HSEsol gives chalcopyrite InAgTe$_2$ a total magnetic moment per atom of 0.0 Bohr magnetons per atom.